Relaxed structures from a DFT study of these cases:
- H2 adsorbed on a full inhibitor layer of butyltrihydroxysilane (bound by Si(nBu)(OH)3 → SiC4H11O3* + H*; 2.8 per nm²) on methylated amorphous SiO2 (a model of SiOCH), with 2.8 Si-CH3 and 1.4 OH per nm²
- the reaction C4H11O3Si* + H2 → Si(nBu)(OH)3 + H* at a full inhibitor layer of butyltrihydroxysilane (bound by Si(nBu)(OH)3 → SiC4H11O3* + H*; 2.8 per nm²) on methylated amorphous SiO2 (a model of SiOCH), with 2.8 Si-CH3 and 1.4 OH per nm²

They can include metastable forms and reference structures, such as a clean host or a free molecule. Learned potentials proposed many of the starting structures, and made any amorphous part.

A slab (C20H70O68Si33), relaxed in r2SCAN+rVV10 with the first 34 atoms held:
191
Lattice="12.0481 0 0 -0.1842 12.0409 0 0 0 32.5" pbc="T T F"
H 6.495 8.504 6
H 1.397 2.37 6.221
H 5.891 4.253 6.189
H 11.44 11.547 6.236
O 0.269 11.591 6.618
O 0.771 2.226 6.933
O 8.161 3.645 7.092
H 10.633 4.226 7.212
Si 6.606 3.958 7.436
Si 6.571 8.685 7.449
Si 0.771 0.764 7.654
O 7.192 10.182 7.744
H 2.94 4.14 7.884
Si 9.444 3.98 8.027
O 5.941 2.668 8.148
O 7.549 7.546 8.092
O 5.076 8.57 8.086
O 2.237 0.405 8.21
O 6.488 5.182 8.481
O 9.145 0.083 8.704
O 11.695 0.874 8.784
O 9.067 5.368 8.81
O 3.884 10.753 8.875
O 9.703 2.679 8.951
Si 7.654 6.183 8.968
Si 7.948 10.878 9.001
Si 3.326 0.06 9.347
Si 10.2 1.178 9.301
Si 4.285 9.267 9.312
O 8.806 9.659 9.647
O 2.968 8.441 9.835
O 6.863 11.426 10.101
O 5.329 9.28 10.562
O 2.308 11.819 10.685
Si 2.963 4.279 9.347
O 2.93 5.867 9.546
O 4.459 1.164 9.65
Si 5.33 2.517 9.631
O 4.348 3.74 9.985
O 1.767 3.528 10.154
O 7.327 6.466 10.523
Si 2.882 7.043 10.624
O 6.555 2.612 10.667
O 10.25 1.031 10.907
Si 9.223 9.505 11.222
O 1.491 6.916 11.424
O 11.665 3.142 11.541
O 10.759 9.877 11.47
O 4.202 7.039 11.58
O 9.016 3.214 11.696
Si 1.22 3.25 11.663
Si 7.128 11.563 11.711
O 9.023 7.988 11.781
Si 10.352 2.293 11.923
Si 7.553 2.55 11.926
Si 5.028 8.413 11.922
Si 7.694 7.077 11.967
Si 1.965 0.227 12.147
O 8.262 10.48 12.077
O 7.821 0.985 12.183
O 1.872 1.864 12.24
O 0.313 11.674 12.41
O 6.465 7.982 12.524
H 4.006 3.438 12.612
O 1.547 4.549 12.606
H 10.895 6.731 12.604
Si 1.029 6.09 12.738
O 5.857 11.337 12.677
Si 11.533 10.348 12.815
O 11.457 5.998 12.878
O 4.076 9.267 12.881
H 7.609 5.072 13.052
O 8.059 5.938 13.061
O 6.93 3.334 13.196
O 0.461 9.114 13.24
O 2.751 11.588 13.25
O 10.427 1.784 13.445
C 4.209 3.791 13.624
H 4.347 4.872 13.574
O 1.647 6.905 14.014
Si 3.459 10.304 13.954
O 10.47 10.631 13.993
O 5.528 1.358 14.264
Si 5.703 2.972 14.256
H 3.342 3.594 14.25
Si 5.806 11.847 14.258
H 11.265 4.588 14.399
Si 1.223 8.415 14.489
H 4.389 6.978 14.56
H 5.132 7.005 14.561
H 8.764 5.843 14.676
H 8.361 0.164 14.795
O 11.614 3.762 14.768
H 10.894 10.853 14.84
Si 10.605 2.482 14.899
O 2.466 9.393 14.855
O 4.617 10.925 14.892
H 7.69 10.552 15.155
C 7.364 11.593 15.191
O 9.158 2.933 15.471
H 1.214 3.908 15.489
H 9.036 3.916 15.543
O 9.102 5.547 15.545
H 7.51 8.103 15.475
O 6.141 3.512 15.709
O 0.311 8.336 15.809
O 11.264 1.414 15.88
O 1.934 3.966 16.148
O 0.227 11.247 16.056
H 7.199 11.87 16.236
H 6.52 7.069 16.511
C 7.441 7.656 16.471
H 0.607 10.46 16.46
H 1.823 2.052 16.692
H 4.12 6.477 16.737
H 5.029 8.994 16.692
H 8.232 2.432 16.845
Si 8.886 6.578 16.82
Si 0.106 0.566 16.932
H 4.522 1.31 16.953
O 0.366 5.959 16.954
H 2.676 7.427 16.967
O 10.225 7.466 17.024
Si 11.843 7.467 17.107
H 7.353 8.467 17.195
O 1.454 1.404 17.317
Si 6.154 3.108 17.301
Si 1.465 4.859 17.45
H 3.578 9.691 17.378
C 3.458 6.878 17.509
O 7.599 2.37 17.591
C 4.507 9.175 17.632
H 9.095 11.904 17.74
C 4.765 1.989 17.779
H 10.067 10.451 17.832
H 3.87 2.604 17.933
O 8.619 5.656 18.13
O 6.025 4.472 18.182
H 6.823 5.021 18.22
H 5.115 9.86 18.227
C 2.851 5.718 18.301
H 0.892 2.905 18.382
C 4.22 7.878 18.372
C 9.83 11.383 18.363
C 11.27 0.208 18.507
O 0.697 3.849 18.501
H 3.637 5.023 18.611
C 0.33 8.338 18.638
H 5.146 7.413 18.725
H 1.403 8.539 18.653
H 11.851 9.292 18.73
H 3.347 11.756 18.654
H 5.917 0.518 18.861
H 7.277 10.454 18.884
C 5.055 1.171 19.045
H 11.008 1.162 18.983
H 8.486 3.098 18.98
H 2.407 6.097 19.233
H 8.383 9.108 19.181
H 11.799 11.769 19.192
H 11.473 4.724 19.292
H 3.636 8.092 19.275
C 3.87 0.325 19.498
H 0.076 7.735 19.511
Si 9.286 5.144 19.573
O 10.881 5.439 19.593
C 8.034 10.069 19.572
H 3.032 0.984 19.747
O 8.98 3.554 19.686
C 9.193 11.045 19.707
H 5.357 1.837 19.863
H 6.927 7.161 20.008
H 8.856 11.972 20.183
H 9.956 10.619 20.368
H 4.859 10.808 20.443
H 7.546 9.878 20.531
H 6.473 5.605 20.671
C 4.027 11.475 20.684
C 7.081 6.496 20.867
C 8.562 6.131 20.96
H 3.18 10.853 20.981
H 9.159 7.046 21.062
H 5.054 8.44 21.213
H 4.509 0.028 21.551
H 4.459 6.86 21.718
H 8.748 5.559 21.878
C 5.131 7.678 21.992
C 6.565 7.186 22.126
H 7.225 8.028 22.366
H 4.766 8.116 22.922
H 6.646 6.49 22.968

A slab (C20H70O68Si33), relaxed in r2SCAN+rVV10 with the first 34 atoms held:
191
Lattice="12.0481 0 0 -0.1842 12.0409 0 0 0 32.5" pbc="T T F"
H 6.495 8.504 6
H 1.397 2.37 6.221
H 5.891 4.253 6.189
H 11.44 11.547 6.236
O 0.269 11.591 6.618
O 0.771 2.226 6.933
O 8.161 3.645 7.092
H 10.633 4.226 7.212
Si 6.606 3.958 7.436
Si 6.571 8.685 7.449
Si 0.771 0.764 7.654
O 7.192 10.182 7.744
H 2.94 4.14 7.884
Si 9.444 3.98 8.027
O 5.941 2.668 8.148
O 7.549 7.546 8.092
O 5.076 8.57 8.086
O 2.237 0.405 8.21
O 6.488 5.182 8.481
O 9.145 0.083 8.704
O 11.695 0.874 8.784
O 9.067 5.368 8.81
O 3.884 10.753 8.875
O 9.703 2.679 8.951
Si 7.654 6.183 8.968
Si 7.948 10.878 9.001
Si 3.326 0.06 9.347
Si 10.2 1.178 9.301
Si 4.285 9.267 9.312
O 8.806 9.659 9.647
O 2.968 8.441 9.835
O 6.863 11.426 10.101
O 5.329 9.28 10.562
O 2.308 11.819 10.685
Si 2.978 4.282 9.346
O 2.957 5.872 9.53
Si 5.338 2.512 9.633
O 4.461 1.163 9.651
O 4.361 3.738 9.991
O 1.783 3.543 10.163
O 7.324 6.467 10.521
Si 2.891 7.038 10.618
O 6.569 2.601 10.666
O 10.235 1.021 10.906
Si 9.212 9.506 11.224
O 1.504 6.899 11.412
O 11.666 3.124 11.498
O 10.744 9.887 11.474
O 4.211 7.034 11.575
O 9.023 3.196 11.736
Si 1.215 3.252 11.66
Si 7.114 11.559 11.712
O 9.02 7.987 11.777
Si 10.367 2.279 11.924
Si 7.554 2.541 11.939
Si 5.032 8.406 11.922
Si 7.697 7.07 11.967
Si 1.954 0.231 12.14
O 8.241 10.469 12.082
O 7.812 0.975 12.205
O 1.876 1.869 12.242
H 10.903 6.797 12.41
O 0.296 11.691 12.391
O 6.461 7.964 12.535
H 4.025 3.621 12.612
O 1.498 4.541 12.624
Si 0.98 6.088 12.716
O 5.826 11.342 12.658
O 11.409 6.06 12.771
Si 11.528 10.362 12.81
O 4.084 9.241 12.903
O 8.08 5.927 13.048
H 7.608 5.075 13.06
O 6.912 3.337 13.195
O 0.465 9.133 13.223
O 2.726 11.564 13.237
O 10.511 1.75 13.434
C 4.213 3.87 13.657
H 4.374 4.951 13.71
Si 3.439 10.291 13.948
O 1.593 6.894 14.003
O 10.474 10.637 13.999
O 5.492 1.368 14.235
H 3.328 3.643 14.246
Si 5.773 11.854 14.239
Si 5.683 2.979 14.252
H 9.064 5.77 14.507
Si 1.196 8.409 14.474
H 8.354 0.072 14.76
H 10.905 10.859 14.84
Si 10.557 2.378 14.925
O 11.524 3.697 14.929
O 2.45 9.377 14.855
O 4.581 10.944 14.882
H 11.048 4.541 15.047
H 7.587 10.497 15.138
C 7.325 11.557 15.167
H 7.652 7.963 15.346
O 9.049 2.789 15.38
H 8.921 3.76 15.432
O 9.395 5.465 15.378
H 1.165 3.898 15.505
O 6.125 3.476 15.724
O 0.276 8.34 15.789
O 11.111 1.254 15.911
O 0.388 11.298 16.004
O 1.923 3.955 16.123
H 6.627 6.751 16.121
H 7.185 11.848 16.212
C 7.497 7.396 16.268
H 0.915 10.585 16.376
H 4.094 6.625 16.455
H 5.206 9.004 16.476
H 1.721 2.164 16.683
H 8.122 2.186 16.693
Si 8.99 6.413 16.681
Si 0.106 0.537 16.928
H 4.394 1.269 16.855
O 0.415 5.968 16.936
H 2.717 7.578 16.94
O 10.232 7.391 17.029
Si 11.851 7.463 17.091
H 7.264 8.109 17.059
H 3.821 9.749 17.244
O 1.337 1.531 17.317
Si 6.127 2.942 17.281
C 3.544 6.977 17.337
Si 1.564 4.909 17.416
C 4.738 9.192 17.444
O 7.521 2.082 17.464
C 4.677 1.886 17.717
H 10.077 10.371 17.721
H 9.165 11.864 17.71
H 3.818 2.539 17.913
O 8.708 5.395 17.915
H 5.403 9.84 18.017
C 3.009 5.788 18.132
H 6.865 4.839 18.174
C 4.429 7.896 18.17
O 6.101 4.248 18.255
C 9.876 11.279 18.305
H 0.881 3.019 18.413
H 3.818 5.086 18.357
H 5.349 7.365 18.442
H 3.171 11.644 18.449
C 11.342 0.052 18.502
H 8.886 2.624 18.546
O 0.915 3.972 18.603
C 0.33 8.318 18.632
H 5.761 0.306 18.713
H 1.406 8.506 18.659
H 11.862 9.276 18.727
H 7.264 10.622 18.732
C 4.926 0.981 18.931
O 9.654 3.103 18.911
H 8.179 9.122 18.919
H 11.108 0.973 19.05
H 2.654 6.138 19.113
H 3.92 8.115 19.117
H -0.173 11.545 19.127
C 3.705 0.158 19.328
Si 9.4 4.678 19.253
H 11.611 4.802 19.305
C 7.945 10.08 19.392
H 0.061 7.71 19.498
H 2.888 0.834 19.6
O 10.842 5.352 19.561
C 9.209 10.893 19.619
H 5.244 1.584 19.79
H 7.109 6.616 19.85
H 9.917 10.328 20.236
H 4.614 10.542 20.203
H 8.974 11.806 20.176
H 7.415 9.87 20.321
C 3.812 11.235 20.47
H 7.414 4.218 20.572
C 8.228 4.948 20.66
H 2.934 10.643 20.734
C 7.629 6.353 20.78
H 8.426 7.096 20.899
H 5.513 8.136 21.136
H 4.13 11.774 21.366
H 8.764 4.692 21.581
H 10.94 6.729 21.744
H 5.854 5.723 21.799
C 6.643 6.47 21.937
C 6.027 7.856 22.059
H 10.912 7.181 22.333
H 6.792 8.611 22.254
H 7.154 6.206 22.869
H 5.3 7.904 22.872

A slab (C20H68O68Si33), relaxed in r2SCAN+rVV10 with the first 34 atoms held:
189
Lattice="12.0481 0 0 -0.1842 12.0409 0 0 0 32.5" pbc="T T F"
H 6.495 8.504 6
H 1.397 2.37 6.221
H 5.891 4.253 6.189
H 11.44 11.547 6.236
O 0.269 11.591 6.618
O 0.771 2.226 6.933
O 8.161 3.645 7.092
H 10.633 4.226 7.212
Si 6.606 3.958 7.436
Si 6.571 8.685 7.449
Si 0.771 0.764 7.654
O 7.192 10.182 7.744
H 2.94 4.14 7.884
Si 9.444 3.98 8.027
O 5.941 2.668 8.148
O 7.549 7.546 8.092
O 5.076 8.57 8.086
O 2.237 0.405 8.21
O 6.488 5.182 8.481
O 9.145 0.083 8.704
O 11.695 0.874 8.784
O 9.067 5.368 8.81
O 3.884 10.753 8.875
O 9.703 2.679 8.951
Si 7.654 6.183 8.968
Si 7.948 10.878 9.001
Si 3.326 0.06 9.347
Si 10.2 1.178 9.301
Si 4.285 9.267 9.312
O 8.806 9.659 9.647
O 2.968 8.441 9.835
O 6.863 11.426 10.101
O 5.329 9.28 10.562
O 2.308 11.819 10.685
Si 2.965 4.279 9.347
O 2.938 5.868 9.544
O 4.46 1.163 9.649
Si 5.331 2.516 9.631
O 4.349 3.738 9.988
O 1.768 3.532 10.155
O 7.327 6.466 10.522
Si 2.88 7.043 10.623
O 6.557 2.615 10.667
O 10.251 1.027 10.906
Si 9.217 9.509 11.225
O 1.486 6.912 11.415
O 11.674 3.131 11.547
O 10.751 9.889 11.475
O 4.195 7.043 11.585
O 9.025 3.213 11.689
Si 1.229 3.251 11.666
Si 7.122 11.567 11.711
O 9.021 7.991 11.781
Si 10.357 2.287 11.923
Si 7.561 2.552 11.921
Si 5.032 8.41 11.924
Si 7.698 7.072 11.968
Si 1.965 0.232 12.144
O 8.246 10.475 12.081
O 7.827 0.987 12.179
O 1.893 1.871 12.244
O 0.307 11.693 12.405
O 6.46 7.961 12.533
H 4.069 3.76 12.64
O 1.553 4.551 12.607
H 10.895 6.726 12.597
Si 1.03 6.091 12.735
O 5.841 11.362 12.666
Si 11.534 10.362 12.814
O 11.458 5.994 12.875
O 4.103 9.258 12.91
H 7.63 5.064 13.046
O 8.081 5.929 13.051
O 6.949 3.341 13.194
O 0.472 9.132 13.23
O 2.744 11.576 13.238
O 10.42 1.775 13.444
C 4.283 3.986 13.686
H 4.5 5.056 13.749
O 1.647 6.914 14.003
Si 3.462 10.309 13.956
O 10.475 10.637 13.998
O 5.441 1.412 14.184
Si 5.766 11.911 14.233
Si 5.711 3.014 14.253
H 3.394 3.797 14.283
H 11.26 4.586 14.401
Si 1.227 8.424 14.479
H 8.818 5.825 14.641
O 11.619 3.754 14.747
H 8.316 0.277 14.779
H 10.905 10.857 14.843
Si 10.617 2.471 14.896
O 2.471 9.398 14.857
O 4.603 10.97 14.887
H 7.655 10.668 15.166
C 7.322 11.707 15.181
H 1.194 3.882 15.445
H 7.631 8.137 15.426
O 9.18 2.919 15.49
H 9.057 3.902 15.546
O 9.168 5.534 15.507
O 6.197 3.454 15.722
O 0.308 8.346 15.794
O 11.293 1.406 15.868
O 0.271 11.251 16.037
O 1.933 3.944 16.085
H 7.151 12 16.222
H 6.568 7.042 16.317
C 7.484 7.635 16.387
H 0.652 10.463 16.438
H 4.1 6.555 16.522
H 5.101 9.029 16.558
H 1.845 2.057 16.664
Si 8.918 6.559 16.782
Si 0.143 0.564 16.918
H 4.558 1.259 16.937
H 8.275 2.39 16.86
O 0.399 5.96 16.912
H 2.681 7.49 16.907
O 10.247 7.452 17.025
Si 11.865 7.462 17.091
H 7.331 8.405 17.144
O 1.485 1.414 17.299
Si 6.197 3.046 17.312
H 3.672 9.72 17.297
Si 1.516 4.867 17.382
C 3.497 6.918 17.363
C 4.601 9.188 17.514
O 7.642 2.311 17.605
H 9.138 11.881 17.714
C 4.802 1.927 17.772
H 10.121 10.434 17.793
H 3.91 2.545 17.929
O 8.632 5.629 18.085
H 5.229 9.85 18.114
O 6.061 4.406 18.197
H 6.845 4.977 18.207
C 2.942 5.732 18.157
C 4.317 7.874 18.222
C 9.876 11.358 18.333
H 0.958 2.934 18.365
H 3.749 5.039 18.412
C 11.309 0.192 18.491
O 0.789 3.882 18.485
H 5.245 7.38 18.527
C 0.371 8.321 18.622
H 1.444 8.52 18.626
H 3.362 11.695 18.604
H 11.895 9.275 18.726
H 5.938 0.436 18.843
H 7.323 10.424 18.837
C 5.079 1.092 19.029
H 11.039 1.141 18.974
H 8.533 3.068 18.963
H 2.553 6.091 19.12
H 8.428 9.073 19.109
H 11.519 4.742 19.238
H 3.769 8.07 19.151
H 11.838 11.752 19.174
C 3.886 0.246 19.461
Si 9.32 5.131 19.525
O 10.912 5.449 19.529
H 0.125 7.712 19.494
C 8.079 10.025 19.519
O 9.047 3.537 19.648
H 3.051 0.907 19.718
C 9.237 11 19.671
H 5.378 1.745 19.858
H 6.944 7.124 19.955
H 8.899 11.92 20.16
H 10 10.564 20.327
H 4.858 10.703 20.379
H 7.591 9.817 20.473
H 6.507 5.566 20.622
C 4.031 11.371 20.63
C 7.104 6.463 20.816
C 8.59 6.114 20.911
H 3.178 10.75 20.914
H 9.178 7.035 21.01
H 5.059 8.382 21.141
H 4.332 11.945 21.51
H 4.478 6.801 21.657
H 8.782 5.547 21.831
C 5.14 7.627 21.927
C 6.578 7.152 22.072
H 7.227 8.001 22.312
H 6.662 6.459 22.916
H 4.765 8.07 22.852

A slab (C16H58O65Si32), relaxed in r2SCAN+rVV10 with the first 34 atoms held:
171
Lattice="12.0481 0 0 -0.1842 12.0409 0 0 0 32.5" pbc="T T F"
H 6.495 8.504 6
H 1.397 2.37 6.221
H 5.891 4.253 6.189
H 11.44 11.547 6.236
O 0.269 11.591 6.618
O 0.771 2.226 6.933
O 8.161 3.645 7.092
H 10.633 4.226 7.212
Si 6.606 3.958 7.436
Si 6.571 8.685 7.449
Si 0.771 0.764 7.654
O 7.192 10.182 7.744
H 2.94 4.14 7.884
Si 9.444 3.98 8.027
O 5.941 2.668 8.148
O 7.549 7.546 8.092
O 5.076 8.57 8.086
O 2.237 0.405 8.21
O 6.488 5.182 8.481
O 9.145 0.083 8.704
O 11.695 0.874 8.784
O 9.067 5.368 8.81
O 3.884 10.753 8.875
O 9.703 2.679 8.951
Si 7.654 6.183 8.968
Si 7.948 10.878 9.001
Si 3.326 0.06 9.347
Si 10.2 1.178 9.301
Si 4.285 9.267 9.312
O 8.806 9.659 9.647
O 2.968 8.441 9.835
O 6.863 11.426 10.101
O 5.329 9.28 10.562
O 2.308 11.819 10.685
Si 2.971 4.276 9.346
O 2.938 5.865 9.535
Si 5.335 2.515 9.634
O 4.46 1.164 9.651
O 4.356 3.74 9.991
O 1.779 3.521 10.153
O 7.315 6.473 10.516
Si 2.891 7.037 10.617
O 6.558 2.609 10.677
O 10.234 1.021 10.905
Si 9.212 9.505 11.225
O 1.509 6.914 11.42
O 11.667 3.12 11.507
O 10.744 9.885 11.481
O 4.216 7.029 11.567
Si 1.218 3.242 11.656
O 9.016 3.198 11.728
Si 7.112 11.556 11.714
O 9.019 7.985 11.774
Si 10.36 2.281 11.921
Si 7.549 2.539 11.944
Si 5.032 8.403 11.919
Si 7.692 7.074 11.96
Si 1.962 0.224 12.145
O 8.241 10.467 12.083
O 7.809 0.973 12.2
O 1.88 1.862 12.247
H 10.917 6.789 12.392
O 0.304 11.681 12.4
O 6.461 7.967 12.535
O 1.522 4.54 12.603
H 4.014 3.638 12.719
O 11.416 6.045 12.749
Si 0.987 6.079 12.709
O 5.831 11.334 12.67
Si 11.529 10.357 12.818
O 4.081 9.233 12.9
O 8.067 5.919 13.03
H 7.587 5.071 13.05
O 6.922 3.321 13.217
O 0.458 9.122 13.235
O 2.735 11.556 13.242
O 10.48 1.75 13.431
C 4.239 3.884 13.758
H 4.418 4.962 13.804
O 1.586 6.876 14.009
Si 3.445 10.28 13.954
O 10.478 10.638 14.009
O 5.492 1.357 14.255
Si 5.714 2.965 14.304
Si 5.778 11.843 14.253
H 3.364 3.671 14.369
H 9.074 5.781 14.41
Si 1.2 8.394 14.476
H 8.368 0.035 14.72
O 11.559 3.744 14.809
Si 10.625 2.404 14.904
H 11.052 4.576 14.89
O 2.456 9.358 14.855
H 10.914 10.84 14.853
O 4.591 10.919 14.894
H 7.573 10.507 15.238
C 7.333 11.572 15.181
O 9.459 5.478 15.26
H 8.972 3.743 15.432
O 9.158 2.785 15.49
H 1.115 3.91 15.535
H 7.452 7.83 15.51
O 6.202 3.444 15.767
O 0.297 8.32 15.803
O 11.296 1.314 15.851
O 0.414 11.251 16.009
H 6.631 6.38 16.115
O 1.824 3.975 16.21
H 7.216 11.958 16.197
C 7.394 7.127 16.346
H 0.934 10.536 16.385
H 5.09 8.73 16.546
Si 9.023 6.317 16.628
H 1.787 2.175 16.723
H 3.973 6.336 16.664
Si 0.206 0.537 16.899
H 4.523 1.256 16.893
O 10.142 7.468 16.944
H 8.301 2.258 16.969
O 0.247 5.959 17.023
H 2.626 7.373 17.017
Si 11.759 7.489 17.08
H 7.074 7.683 17.227
O 1.493 1.447 17.303
Si 6.237 2.946 17.342
H 3.722 9.541 17.28
Si 1.316 4.832 17.524
C 3.406 6.77 17.498
C 4.629 8.974 17.504
O 7.589 2.088 17.61
H 10.116 10.436 17.597
H 9.204 11.928 17.559
H 9.047 5.31 17.706
C 4.771 1.889 17.754
H 3.893 2.527 17.907
H 5.309 9.634 18.045
H 5.58 4.922 18.193
C 9.886 11.338 18.18
O 6.311 4.304 18.259
C 2.757 5.663 18.334
C 4.292 7.722 18.297
C 11.346 0.105 18.441
H 3.306 11.612 18.434
H 0.788 2.919 18.491
H 7.256 10.61 18.488
O 0.536 3.85 18.565
H 3.487 4.907 18.648
H 5.206 7.207 18.619
C 0.208 8.348 18.632
H 1.29 8.489 18.693
H 8.229 9.149 18.663
H 11.782 9.329 18.696
H 5.857 0.355 18.813
C 4.989 1.001 18.987
H 11.092 1.035 18.965
H 11.834 11.603 19.118
H 3.772 8.001 19.221
C 7.936 10.078 19.158
C 3.78 0.136 19.328
H 2.375 6.087 19.272
H -0.107 7.774 19.507
C 9.158 10.934 19.455
H 2.927 0.782 19.56
H 5.248 1.618 19.855
H 8.862 11.838 19.996
H 7.384 9.821 20.064
H 9.847 10.389 20.112
H 4.693 10.55 20.251
C 3.864 11.224 20.483
H 2.99 10.61 20.712
H 4.131 11.771 21.391

A slab (C16H58O65Si32), relaxed in r2SCAN+rVV10 with the first 34 atoms held:
171
Lattice="12.0481 0 0 -0.1842 12.0409 0 0 0 32.5" pbc="T T F"
H 6.495 8.504 6
H 1.397 2.37 6.221
H 5.891 4.253 6.189
H 11.44 11.547 6.236
O 0.269 11.59 6.618
O 0.771 2.226 6.933
O 8.161 3.645 7.092
H 10.634 4.226 7.212
Si 6.606 3.958 7.436
Si 6.571 8.685 7.449
Si 0.771 0.764 7.654
O 7.192 10.182 7.744
H 2.94 4.14 7.884
Si 9.444 3.98 8.027
O 5.941 2.668 8.148
O 7.549 7.546 8.092
O 5.076 8.57 8.086
O 2.237 0.405 8.21
O 6.488 5.182 8.481
O 9.145 0.083 8.704
O 11.695 0.874 8.784
O 9.067 5.368 8.81
O 3.884 10.753 8.875
O 9.703 2.679 8.951
Si 7.654 6.183 8.968
Si 7.948 10.878 9.001
Si 3.326 0.06 9.347
Si 10.2 1.178 9.301
Si 4.285 9.267 9.312
O 8.806 9.659 9.647
O 2.968 8.441 9.835
O 6.863 11.426 10.101
O 5.329 9.28 10.562
O 2.308 11.819 10.685
Si 2.968 4.274 9.344
O 2.932 5.863 9.532
O 4.459 1.165 9.649
Si 5.333 2.516 9.635
O 4.354 3.741 9.99
O 1.776 3.515 10.148
O 7.321 6.466 10.518
Si 2.886 7.036 10.612
O 6.551 2.607 10.682
O 10.24 1.033 10.911
Si 9.202 9.504 11.227
O 1.496 6.919 11.405
O 11.67 3.125 11.516
O 10.733 9.89 11.48
O 4.208 7.026 11.564
Si 1.222 3.242 11.655
O 9.009 3.205 11.713
Si 7.103 11.559 11.712
O 9.018 7.982 11.776
Si 10.355 2.296 11.928
Si 7.548 2.538 11.944
Si 5.031 8.396 11.917
Si 7.697 7.061 11.965
Si 1.959 0.226 12.143
O 8.218 10.455 12.086
O 7.818 0.971 12.195
O 1.887 1.866 12.248
H 10.915 6.775 12.375
O 0.296 11.694 12.389
O 6.456 7.946 12.533
O 1.532 4.547 12.59
O 5.797 11.363 12.636
H 4.065 3.859 12.703
Si 0.991 6.083 12.699
O 11.419 6.047 12.756
Si 11.523 10.37 12.811
O 4.088 9.225 12.91
O 8.09 5.913 13.036
H 7.622 5.058 13.063
O 6.932 3.311 13.227
O 0.447 9.137 13.243
O 2.718 11.541 13.239
O 10.457 1.814 13.459
C 4.296 4.046 13.753
H 4.565 5.103 13.84
O 1.6 6.886 13.988
Si 3.441 10.275 13.954
O 10.466 10.666 13.993
O 5.352 1.404 14.148
Si 5.718 11.915 14.203
Si 5.685 2.993 14.283
H 3.402 3.881 14.351
H 9.173 5.825 14.433
Si 1.197 8.394 14.471
O 11.646 3.761 14.828
H 7.806 10.825 14.832
H 10.906 10.89 14.832
H 8.165 0.534 14.871
Si 10.636 2.475 14.928
H 7.554 8.09 14.914
H 9.204 8.746 14.862
O 2.452 9.358 14.863
O 4.587 10.942 14.877
H 11.213 4.624 14.954
C 7.303 11.753 15.105
O 9.522 5.669 15.336
O 9.207 2.956 15.528
H 1.23 3.776 15.547
C 8.436 8.32 15.515
H 9.088 3.927 15.557
O 6.172 3.356 15.777
O 0.275 8.283 15.788
O 11.244 1.349 15.881
O 0.304 11.239 16.001
H 5.561 8.127 16.073
O 1.95 3.785 16.211
H 8.155 9.093 16.234
H 7.124 11.763 16.182
Si 9.081 6.855 16.422
H 0.771 10.49 16.385
H 4.273 5.893 16.475
H 4.557 1.087 16.737
H 1.777 2.05 16.796
H 3.039 7.08 16.773
H 4.332 9.151 16.798
Si 0.107 0.508 16.925
H 8.348 2.19 16.941
O 0.583 5.925 16.947
C 5.189 8.516 17.025
Si -0.042 7.402 17.137
Si 6.256 2.746 17.31
C 3.781 6.452 17.282
O 10.4 7.272 17.285
O 1.41 1.364 17.387
H 8.114 6.267 17.374
O 7.618 1.881 17.504
Si 1.552 4.734 17.502
H 5.967 9.148 17.453
H 9.129 11.6 17.603
C 4.82 1.624 17.657
H 10.209 10.221 17.718
H 3.94 2.232 17.899
H 5.9 4.85 18.015
C 4.782 7.387 17.957
H 3.525 11.169 18.012
C 3.071 5.484 18.233
C 9.878 11.125 18.247
O 6.312 4.037 18.314
H 5.666 6.836 18.302
C 11.241 0.04 18.453
H 0.848 2.914 18.541
H 1.726 8.466 18.474
H 5.977 0.035 18.552
O 0.709 3.87 18.596
H 3.748 4.702 18.595
C 0.653 8.294 18.592
H 0.165 9.264 18.719
H 7.29 10.23 18.734
C 5.066 0.603 18.775
H 10.887 0.962 18.932
H 4.325 7.802 18.862
H 8.378 8.843 18.88
C 3.721 11.674 18.968
H 2.748 6.022 19.134
H 2.998 0.198 19.201
H 11.778 11.648 19.159
C 8.054 9.768 19.364
H 0.499 7.728 19.513
C 9.221 10.722 19.562
H 5.264 1.123 19.719
H 4.889 10.058 19.821
C 3.998 10.645 20.055
H 8.878 11.626 20.075
H 3.163 9.951 20.181
H 9.973 10.262 20.213
H 7.582 9.5 20.311
H 4.17 11.131 21.018
